We ran r2SCAN meta-GGA on an O atom (bonded to 1 In, 1 Ga and 1 Zn; 2.79 Å from the defect) at interstitial H (charge -1; as H on metal; nearest metals In at 1.9 Å, Zn at 1.9 Å, Zn at 2.5 Å, In at 3.2 Å and In at 3.3 Å) in amorphous InGaZnO4 (cooled at 3 K/ps) (remark: not checked against measurements; a learned potential made the glass; usually not the lowest form at this charge; includes a lasting rearrangement of the glass; without the cell's charged background, about 0.2 eV higher per unit of positive charge; with the core hole its sign may differ) and found that its initial-state ΔBE(O 1s) vs. the O mean in the defect-free film is -0.49 eV and its defect-induced initial-state shift in the O 1s binding energy of the same atom is 0.07 eV.